First-principles data

Calculations on Ag2La8Mg [C2/m] with r2SCAN meta-GGA yield a shear modulus of 15.3 GPa, a Young's modulus of 40.0 GPa, a Poisson ratio of 0.30, a density of 6.22 g/cm³, a hydrostatic bulk modulus of 33.7 GPa and a universal anisotropy index of 0.97.

Calculations on C3Mo2Ti2 [C2/m] with r2SCAN meta-GGA yield a field gradient Vzz (Ti) of -4.17 ×10²¹ V/m², a field gradient's asymmetry (Ti) of 0.52, a quadrupole coupling size (Ti) of 24.9 MHz, a highest NQR line (Ti) of 5.18 MHz, a field gradient Vzz (Mo) of -2.09 ×10²¹ V/m² and a field gradient's asymmetry (Mo) of 0.46.